Relaxed structures from a DFT study of Cu on Ga's site at the Ga core of the Lomer edge dislocation in GaP (F-43m)

They can include metastable forms and reference structures, such as a clean host or a free molecule. Learned potentials proposed many of the starting structures, and made any amorphous part.

The defect in the dipole's cell (CuGa279P280, charge +2), relaxed in r2SCAN:
560
Lattice="19.1433 -19.3605 -1.9294 19.1434 19.3605 1.9258 0 0 15.4207" pbc="T T T"
Ga 19.167 -17.298 -0.001
P 17.365 -15.864 -0.002
P 21.182 -15.914 -0.002
Ga 19.659 -11.767 -0.003
Ga 23.496 -11.802 -0.002
Ga 15.914 -11.668 -0.002
Ga 12.152 -11.505 -0.002
P 25.495 -10.456 -0.002
P 21.597 -10.387 -0.003
P 14.081 -10.257 -0.002
P 17.822 -10.33 -0.005
P 10.212 -10.25 -0.003
Ga 8.304 -6.4 -0.012
Ga 12.131 -6.412 -0.005
Ga 15.889 -6.307 -0.004
Ga 19.609 -6.226 -0.001
Ga 23.461 -6.21 -0.002
Ga 27.386 -6.128 -0.002
Ga 31.325 -6.13 -0.003
P 10.229 -5.135 -0.01
P 6.456 -5.029 0.011
P 13.964 -5.02 0.006
P 17.673 -4.842 0.002
P 21.48 -4.828 -0.001
P 25.363 -4.772 -0.003
P 33.347 -4.774 -0.003
P 29.356 -4.658 -0.003
Ga 5.304 -0.783 0.012
Ga 15.115 -0.794 0.006
Ga 1.458 -0.713 0.002
Ga 18.964 -0.717 0
Ga 22.843 -0.671 -0.002
Ga 35.867 -0.67 -0.003
Ga 26.791 -0.575 -0.002
Ga 31.921 -0.576 -0.003
Ga 11.412 -1.169 0.086
Ga 8.998 -1.134 0.062
P 18.784 -18.644 1.926
Ga 17.584 -14.504 1.926
Ga 21.395 -14.546 1.925
P 23.405 -13.197 1.925
P 19.542 -13.134 1.925
P 15.838 -12.99 1.926
Ga 10.213 -8.962 1.924
Ga 14.076 -8.964 1.923
Ga 17.832 -8.995 1.924
Ga 21.607 -8.999 1.925
Ga 25.491 -9.024 1.925
P 8.285 -7.691 1.918
P 12.146 -7.698 1.924
P 15.953 -7.62 1.924
P 19.698 -7.591 1.926
P 23.537 -7.613 1.925
P 27.423 -7.565 1.925
Ga 10.203 -3.878 1.934
Ga 6.56 -3.711 1.935
Ga 13.852 -3.711 1.931
Ga 17.483 -3.485 1.928
Ga 21.3 -3.455 1.926
Ga 25.233 -3.374 1.925
Ga 33.477 -3.375 1.925
Ga 29.356 -3.226 1.925
P 8.444 -2.432 1.937
P 4.905 -2.127 1.931
P 15.509 -2.128 1.932
P 19.296 -2.065 1.927
P 23.154 -2.032 1.926
P 35.555 -2.033 1.924
P 27.159 -1.927 1.925
P 31.552 -1.928 1.925
Ga 12.55 1.844 1.941
Ga 7.856 1.852 1.94
Ga 3.881 2.021 1.931
Ga 16.537 2.013 1.93
Ga 20.399 2.059 1.927
Ga 24.182 2.119 1.926
Ga 34.528 2.12 1.924
Ga 27.705 2.577 1.924
Ga 31.004 2.575 1.925
P 10.206 2.987 1.931
P 5.987 3.339 1.929
P 14.427 3.324 1.929
P 18.38 3.439 1.927
P 22.2 3.495 1.926
P 25.762 3.775 1.925
P 32.946 3.774 1.924
P 29.355 4.124 1.925
Ga 8.271 7.421 1.928
Ga 12.146 7.416 1.927
Ga 16.057 7.541 1.923
Ga 19.901 7.582 1.925
Ga 23.652 7.692 1.924
Ga 27.417 7.855 1.924
P 10.21 8.88 1.927
P 14.066 8.896 1.926
P 17.96 8.957 1.924
P 21.738 9.021 1.924
P 25.487 9.104 1.924
Ga 23.674 13.043 1.927
Ga 16.104 13.145 1.927
Ga 19.954 13.128 1.927
P 18.086 14.529 1.927
P 21.893 14.514 1.929
P 11.966 -2.436 1.966
Ga 25.494 10.4 3.846
Ga 19.167 -17.298 3.853
P 17.365 -15.864 3.853
P 21.181 -15.914 3.853
Ga 19.659 -11.768 3.853
Ga 23.496 -11.802 3.853
Ga 15.912 -11.666 3.853
Ga 12.151 -11.503 3.853
P 25.495 -10.456 3.853
P 21.597 -10.388 3.853
P 14.08 -10.253 3.853
P 17.822 -10.332 3.853
P 10.212 -10.248 3.853
Ga 8.29 -6.414 3.853
Ga 12.128 -6.413 3.853
Ga 15.886 -6.309 3.853
Ga 19.607 -6.224 3.853
Ga 23.461 -6.21 3.853
Ga 27.386 -6.128 3.853
Ga 31.324 -6.13 3.853
P 10.208 -5.167 3.853
P 6.454 -5.026 3.854
P 13.964 -5.024 3.853
P 17.669 -4.841 3.854
P 21.479 -4.828 3.853
P 25.363 -4.771 3.853
P 33.347 -4.774 3.852
P 29.355 -4.659 3.853
Ga 8.99 -1.175 3.854
Ga 11.409 -1.169 3.854
Ga 5.31 -0.782 3.855
Ga 15.1 -0.786 3.856
Ga 1.459 -0.713 3.855
Ga 18.96 -0.715 3.854
Ga 22.843 -0.67 3.853
Ga 35.867 -0.67 3.852
Ga 26.791 -0.575 3.853
Ga 31.921 -0.576 3.852
P 7.416 0.52 3.855
P 12.993 0.517 3.857
P 3.511 0.672 3.855
P 16.904 0.666 3.854
P 20.78 0.714 3.853
P 24.665 0.787 3.853
P 34.045 0.788 3.852
P 28.234 1.298 3.852
P 30.474 1.296 3.852
Ga 10.206 4.462 3.855
Ga 6.15 4.726 3.854
Ga 14.259 4.716 3.856
Ga 18.166 4.805 3.854
Ga 21.982 4.855 3.854
Ga 25.664 5.095 3.852
Ga 33.045 5.095 3.852
Ga 29.355 5.369 3.852
P 8.248 5.973 3.855
P 12.167 5.968 3.855
P 16.152 6.148 3.856
P 20.019 6.219 3.854
P 23.728 6.372 3.853
P 27.423 6.576 3.852
P 31.287 6.577 3.852
Ga 10.211 10.326 3.855
Ga 14.073 10.33 3.855
Ga 17.951 10.347 3.855
Ga 21.729 10.358 3.853
P 16.027 11.74 3.854
P 23.609 11.733 3.854
P 12.144 11.793 3.855
P 19.862 11.759 3.855
Ga 18.264 15.904 3.854
Ga 22.077 15.874 3.855
P 20.266 17.296 3.854
P 11.966 -2.436 5.743
P 18.784 -18.644 5.78
Ga 17.585 -14.504 5.78
Ga 21.396 -14.546 5.78
P 23.407 -13.199 5.781
P 19.543 -13.134 5.781
P 15.838 -12.99 5.781
Ga 10.213 -8.962 5.782
Ga 14.076 -8.964 5.783
Ga 17.832 -8.995 5.782
Ga 21.607 -8.999 5.78
Ga 25.491 -9.025 5.78
P 8.284 -7.692 5.788
P 12.146 -7.698 5.782
P 15.953 -7.621 5.781
P 19.698 -7.591 5.78
P 23.537 -7.614 5.78
P 27.422 -7.565 5.781
Ga 10.203 -3.878 5.772
Ga 6.56 -3.711 5.774
Ga 13.852 -3.712 5.776
Ga 17.482 -3.485 5.78
Ga 21.3 -3.454 5.78
Ga 25.233 -3.374 5.78
Ga 33.477 -3.375 5.78
Ga 29.356 -3.226 5.78
P 8.443 -2.433 5.771
P 4.905 -2.127 5.779
P 15.509 -2.128 5.778
P 19.296 -2.065 5.78
P 23.154 -2.032 5.78
P 35.555 -2.033 5.779
P 27.159 -1.927 5.78
P 31.552 -1.928 5.78
Ga 12.549 1.843 5.773
Ga 7.855 1.853 5.769
Ga 3.88 2.022 5.779
Ga 16.537 2.012 5.779
Ga 20.398 2.059 5.78
Ga 24.182 2.119 5.781
Ga 34.528 2.121 5.779
Ga 27.705 2.577 5.78
Ga 31.004 2.576 5.78
P 10.205 2.987 5.78
P 5.986 3.339 5.78
P 14.427 3.323 5.784
P 18.38 3.439 5.782
P 22.2 3.495 5.781
P 25.762 3.775 5.78
P 32.946 3.774 5.779
P 29.355 4.124 5.78
Ga 8.271 7.421 5.781
Ga 12.146 7.415 5.783
Ga 16.057 7.54 5.788
Ga 19.902 7.582 5.783
Ga 23.657 7.698 5.78
Ga 27.417 7.857 5.779
P 10.21 8.88 5.783
P 14.066 8.896 5.784
P 17.96 8.957 5.786
P 21.739 9.022 5.782
P 25.492 9.113 5.779
Ga 23.676 13.048 5.781
Ga 16.104 13.146 5.782
Ga 19.954 13.13 5.782
P 18.085 14.529 5.781
P 21.892 14.515 5.781
Ga 11.41 -1.171 7.621
Ga 8.997 -1.133 7.646
Ga 19.168 -17.298 7.707
P 17.366 -15.864 7.708
P 21.185 -15.914 7.708
Ga 19.659 -11.767 7.709
Ga 23.497 -11.803 7.708
Ga 15.914 -11.668 7.709
Ga 12.152 -11.505 7.709
P 25.496 -10.457 7.708
P 21.597 -10.388 7.708
P 14.082 -10.257 7.709
P 17.822 -10.33 7.711
P 10.212 -10.25 7.71
Ga 8.304 -6.402 7.717
Ga 12.131 -6.412 7.711
Ga 15.889 -6.308 7.709
Ga 19.609 -6.225 7.707
Ga 23.461 -6.21 7.708
Ga 27.386 -6.128 7.708
Ga 31.324 -6.129 7.708
P 10.227 -5.137 7.715
P 6.456 -5.029 7.698
P 13.965 -5.022 7.7
P 17.673 -4.842 7.706
P 21.48 -4.828 7.708
P 25.363 -4.771 7.708
P 33.347 -4.774 7.708
P 29.355 -4.658 7.708
Ga 5.304 -0.783 7.698
Ga 15.114 -0.795 7.705
Ga 1.458 -0.713 7.708
Ga 18.963 -0.717 7.707
Ga 22.843 -0.671 7.708
Ga 35.867 -0.67 7.706
Ga 26.791 -0.575 7.708
Ga 31.921 -0.576 7.707
P 7.406 0.53 7.697
P 13.004 0.507 7.695
P 3.51 0.673 7.708
P 16.908 0.666 7.706
P 20.781 0.714 7.708
P 24.665 0.787 7.708
P 34.046 0.788 7.706
P 28.234 1.298 7.707
P 30.474 1.295 7.707
Ga 10.205 4.464 7.7
Ga 6.152 4.725 7.706
Ga 14.247 4.689 7.719
Ga 18.162 4.8 7.711
Ga 21.98 4.854 7.708
Ga 25.663 5.095 7.707
Ga 33.045 5.095 7.707
Ga 29.355 5.369 7.707
P 8.248 5.972 7.709
P 12.166 5.963 7.711
P 16.142 6.134 7.72
P 20.015 6.215 7.712
P 23.727 6.372 7.707
P 27.422 6.577 7.707
P 31.287 6.577 7.707
Ga 10.211 10.327 7.71
Ga 14.072 10.33 7.711
Ga 17.953 10.351 7.711
Ga 21.73 10.359 7.709
Ga 25.494 10.4 7.712
P 16.026 11.741 7.71
P 23.61 11.734 7.707
P 12.143 11.793 7.71
P 19.863 11.762 7.71
Ga 18.264 15.905 7.708
Ga 22.078 15.874 7.707
P 20.266 17.296 7.708
P 11.971 -2.369 9.547
P 18.783 -18.642 9.636
Ga 17.586 -14.505 9.636
Ga 21.398 -14.548 9.636
P 23.409 -13.201 9.636
P 19.545 -13.135 9.636
P 15.839 -12.991 9.636
Ga 10.216 -8.964 9.638
Ga 14.079 -8.967 9.635
Ga 17.829 -8.99 9.639
Ga 21.607 -8.999 9.635
Ga 25.491 -9.025 9.636
P 8.282 -7.698 9.636
P 12.15 -7.7 9.636
P 15.949 -7.613 9.641
P 19.698 -7.591 9.636
P 23.537 -7.614 9.635
P 27.422 -7.565 9.635
Ga 6.54 -3.737 9.624
Ga 13.843 -3.695 9.612
Ga 17.489 -3.493 9.634
Ga 21.301 -3.456 9.635
Ga 25.234 -3.374 9.635
Ga 33.478 -3.375 9.635
Ga 29.356 -3.226 9.635
P 8.46 -2.455 9.554
P 4.909 -2.129 9.628
P 15.522 -2.131 9.631
P 19.298 -2.066 9.634
P 23.154 -2.033 9.635
P 35.556 -2.033 9.634
P 27.159 -1.927 9.635
P 31.552 -1.928 9.635
Ga 12.509 1.77 9.636
Ga 7.882 1.867 9.595
Ga 3.887 2.024 9.629
Ga 16.529 1.999 9.637
Ga 20.395 2.057 9.635
Ga 24.18 2.119 9.635
Ga 34.529 2.121 9.634
Ga 27.704 2.578 9.634
Ga 31.003 2.575 9.635
P 10.202 2.987 9.63
P 5.997 3.336 9.636
P 18.372 3.432 9.639
P 22.197 3.494 9.636
P 25.76 3.775 9.635
P 32.946 3.774 9.634
P 29.354 4.124 9.634
Ga 8.272 7.421 9.636
Ga 12.144 7.413 9.638
Ga 16.058 7.541 9.64
Ga 19.901 7.583 9.638
Ga 23.652 7.692 9.636
Ga 27.417 7.855 9.635
P 10.21 8.88 9.638
P 14.065 8.895 9.638
P 17.96 8.958 9.639
P 21.738 9.022 9.637
P 25.486 9.104 9.636
Ga 23.675 13.044 9.635
Ga 16.104 13.146 9.637
Ga 19.955 13.13 9.636
P 18.086 14.529 9.636
P 21.894 14.515 9.634
Ga 10.238 -3.878 9.667
P 14.4 3.278 9.655
Ga 19.168 -17.298 11.565
P 17.367 -15.864 11.563
P 21.185 -15.915 11.564
Ga 19.66 -11.768 11.563
Ga 23.497 -11.803 11.563
Ga 15.913 -11.668 11.564
Ga 12.152 -11.506 11.564
P 25.496 -10.457 11.563
P 21.598 -10.388 11.563
P 10.212 -10.252 11.564
P 14.082 -10.256 11.563
P 17.823 -10.332 11.563
Ga 8.293 -6.417 11.564
Ga 12.152 -6.417 11.563
Ga 15.87 -6.289 11.564
Ga 19.606 -6.226 11.563
Ga 23.46 -6.21 11.563
Ga 27.385 -6.128 11.563
Ga 31.324 -6.129 11.563
P 10.226 -5.167 11.563
P 6.462 -5.022 11.565
P 13.951 -4.983 11.563
P 17.67 -4.841 11.564
P 21.478 -4.829 11.563
P 25.363 -4.772 11.563
P 33.348 -4.774 11.563
P 29.355 -4.658 11.563
Cu 11.944 -1.563 11.563
Ga 8.476 -1.401 11.564
Ga 5.252 -0.804 11.566
Ga 15.111 -0.818 11.566
Ga 1.451 -0.718 11.565
Ga 18.961 -0.724 11.564
Ga 22.841 -0.672 11.563
Ga 35.866 -0.671 11.562
Ga 26.79 -0.576 11.563
Ga 31.921 -0.576 11.562
P 12.945 0.415 11.571
P 7.415 0.588 11.565
P 3.503 0.687 11.565
P 16.899 0.658 11.565
P 20.776 0.713 11.563
P 24.663 0.787 11.563
P 34.046 0.788 11.562
P 28.234 1.298 11.562
P 30.474 1.295 11.562
Ga 10.202 4.458 11.566
Ga 6.156 4.723 11.565
Ga 14.248 4.69 11.566
Ga 18.16 4.8 11.565
Ga 21.978 4.852 11.564
Ga 25.662 5.094 11.562
Ga 33.046 5.094 11.562
Ga 29.355 5.368 11.562
P 8.25 5.972 11.565
P 12.164 5.959 11.565
P 16.141 6.134 11.566
P 20.014 6.215 11.565
P 23.725 6.369 11.563
P 27.422 6.574 11.562
P 31.287 6.575 11.562
Ga 10.21 10.327 11.565
Ga 14.072 10.33 11.565
Ga 17.953 10.351 11.565
Ga 21.73 10.359 11.565
Ga 25.492 10.395 11.563
P 16.026 11.741 11.565
P 23.611 11.735 11.564
P 12.143 11.793 11.565
P 19.864 11.762 11.564
Ga 18.265 15.903 11.564
Ga 22.074 15.867 11.561
P 20.269 17.296 11.562
P 18.784 -18.644 13.492
Ga 17.585 -14.505 13.491
Ga 21.396 -14.547 13.492
P 23.407 -13.199 13.49
P 19.544 -13.135 13.49
P 15.838 -12.991 13.491
Ga 10.216 -8.964 13.489
Ga 14.079 -8.967 13.491
Ga 17.829 -8.99 13.488
Ga 21.607 -8.999 13.49
Ga 25.49 -9.025 13.491
P 8.282 -7.698 13.491
P 12.15 -7.7 13.49
P 15.949 -7.613 13.486
P 19.698 -7.591 13.491
P 23.537 -7.614 13.491
P 27.422 -7.565 13.491
Ga 10.239 -3.875 13.457
Ga 6.539 -3.738 13.505
Ga 13.844 -3.693 13.514
Ga 17.49 -3.494 13.494
Ga 21.302 -3.456 13.491
Ga 25.234 -3.374 13.491
Ga 33.478 -3.376 13.49
Ga 29.356 -3.226 13.49
P 4.909 -2.129 13.503
P 15.523 -2.131 13.501
P 19.299 -2.066 13.493
P 23.154 -2.033 13.491
P 35.556 -2.033 13.49
P 27.16 -1.927 13.491
P 31.552 -1.928 13.49
Ga 12.512 1.773 13.5
Ga 7.882 1.866 13.536
Ga 3.887 2.024 13.502
Ga 16.529 2 13.493
Ga 20.395 2.056 13.492
Ga 24.18 2.118 13.491
Ga 34.529 2.12 13.49
Ga 27.703 2.577 13.49
Ga 31.003 2.575 13.49
P 10.202 2.988 13.501
P 5.997 3.336 13.494
P 14.402 3.281 13.479
P 18.372 3.432 13.491
P 22.196 3.493 13.491
P 25.76 3.774 13.49
P 32.946 3.773 13.49
P 29.354 4.123 13.49
Ga 8.272 7.42 13.494
Ga 12.144 7.413 13.492
Ga 16.057 7.541 13.491
Ga 19.9 7.582 13.491
Ga 23.652 7.692 13.49
Ga 27.416 7.854 13.49
P 10.21 8.88 13.492
P 14.065 8.895 13.492
P 17.96 8.958 13.491
P 21.738 9.021 13.491
P 25.487 9.105 13.49
Ga 23.676 13.046 13.491
Ga 16.104 13.146 13.492
Ga 19.955 13.129 13.492
P 18.086 14.53 13.492
P 21.895 14.516 13.492
P 8.459 -2.455 13.574
P 11.971 -2.365 13.581
P 7.407 0.53 15.433
P 13.005 0.509 15.441
P 3.51 0.673 15.423
P 16.909 0.666 15.424
P 20.781 0.714 15.42
P 24.665 0.787 15.419
P 34.046 0.788 15.417
P 28.234 1.298 15.417
P 30.474 1.295 15.418
Ga 10.205 4.464 15.431
Ga 6.152 4.725 15.424
Ga 14.247 4.691 15.414
Ga 18.161 4.8 15.418
Ga 21.979 4.852 15.418
Ga 25.663 5.094 15.418
Ga 33.046 5.094 15.417
Ga 29.355 5.368 15.417
P 8.248 5.973 15.422
P 12.166 5.964 15.419
P 16.142 6.135 15.412
P 20.015 6.215 15.418
P 23.725 6.369 15.417
P 27.422 6.574 15.417
P 31.287 6.575 15.417
Ga 10.211 10.327 15.42
Ga 14.072 10.33 15.419
Ga 17.953 10.351 15.419
Ga 21.73 10.359 15.418
Ga 25.491 10.395 15.418
P 16.027 11.741 15.419
P 23.612 11.735 15.418
P 12.143 11.793 15.42
P 19.863 11.762 15.419
Ga 18.265 15.903 15.42
Ga 22.074 15.866 15.422
P 20.268 17.296 15.421
